Computed values

crystal, case, functional, remark, "log10 of the net turnover frequency in s⁻¹ at 150 °C, neglecting competing reactions", "log10 of the net turnover frequency in s⁻¹ at 250 °C, neglecting competing reactions", "log10 of the net turnover frequency in s⁻¹ at 350 °C, neglecting competing reactions", "log10 of the net turnover frequency in s⁻¹ at 450 °C, neglecting competing reactions"
"model SiOCH: methylated a-SiO2, 2.8 Si-CH3 nm⁻², 1.4 OH nm⁻²", "reaction OH* + CF3COOH → O2CCF3* + H2O, cell footprint 1.45 nm², gas pressure set to 10 Pa", transition-state theory on ωB97M-V//r²SCAN+rVV10, r2SCAN+rVV10 missed its lab check on sticking probabilities; one patch of a glass that a learned potential made; the slab may have a lower form, -4.3, -3.8, -3.3, -3.0